DFT results

4H-ZnS (P6₃mc), under uniaxial strain of -2% in the [112̄0] direction
functional: DFT-r2SCAN
static dielectric constant: 8.4
expt.: unstrained ZnS (phase not stated): static permittivity 8.32 (298 K, eps11, clamped, at 10 kHz)

RbLi2BiBr3Cl3 (P1)
functional: DFT-r2SCAN
static dielectric constant: 9.6

monoclinic BeZnTeS (Pm)
functional: SG4
remark: doubtful
static dielectric constant: 9.9

scheelite-type HfSiO₄ (I4₁/a)
functional: DFT-r2SCAN
static dielectric constant: 14.0
expt.: HfSiO4 (amorphous): static permittivity 11

Sr2TiSnO6 (C2/m)
functional: DFT-PBEsol
static dielectric constant: 31.9

rhombohedral Li₄SrAs₂ (R3̄m)
functional: DFT-PBEsol
static dielectric constant: 16.8

rhombohedral ordered TlO₃Br₀.₅Cl₀.₅ (R3m)
functional: DFT-r2SCAN
static dielectric constant: 16.8

tetragonal CdAl₂S₄ (P4̄2m)
functional: N12
static dielectric constant: 8.0

monoclinic ZrMo₂O₈ (C2/c), under uniaxial strain of -2.25% in the [001] direction
functional: DFT-PBEsol
static dielectric constant: 13.2

orthorhombic CsCa₂TaO₅ (Immm), cell parameters taken from RbCa₂TaO₅
functional: r2SCAN+D3(BJ)-ATM
static dielectric constant: 19.7

orthorhombic Al₃As₂N (Cmc2₁)
functional: DFT-PBEsol
static dielectric constant: 13.3

HgZn2Te3 (C2)
functional: DFT-PBEsol
remark: doubtful
static dielectric constant: 24.0

GaAlS3 (Cc)
functional: r2SCAN+D3(BJ)-ATM
static dielectric constant: 8.6

ScTaO4 (P2/c), on the lattice of ScBiO4
functional: DFT-r2SCAN
static dielectric constant: 35.1

NiAs-type MgSe (P63/mmc)
functional: r2SCAN+D4
static dielectric constant: 14.3

rhombohedral KBrCl₂ (R3̄m), +1.5% [11̄00]/[0001] shear strain
functional: DFT-PBEsol
static dielectric constant: 6.0

wolframite-type MgMoO₄, -3.6% biaxial strain parallel to (001), zero out-of-plane strain
functional: DFT-r2SCAN
static dielectric constant: 14.2
expt.: unstrained MgMoO4 (C2/m): static permittivity 7.07 (ceramic, at microwave frequency)

Rb2Li4PSb (Pmm2)
functional: DFT-PBEsol
remark: doubtful
static dielectric constant: 11.9

cubic Rb₂CaZnF₆ (Fm3̄m)
functional: r2SCAN+D4
static dielectric constant: 7.7

trigonal CsLiGeF₆ (P312), cell parameters taken from RbLiGeF₆
functional: DFT-PBEsol
static dielectric constant: 5.2

Zn2STe (C2)
functional: DFT-PBEsol
remark: doubtful
static dielectric constant: 10.9

rhombohedral InAlO₃ (R3m)
functional: DFT-PBEsol
static dielectric constant: 10.2

tetragonal ordered Rb₁.₅K₀.₅S (P4̄m2)
functional: DFT-PBEsol
static dielectric constant: 6.4

Sc2CuAgSe4 (Cm)
functional: DFT-r2SCAN
remark: doubtful
static dielectric constant: 18.7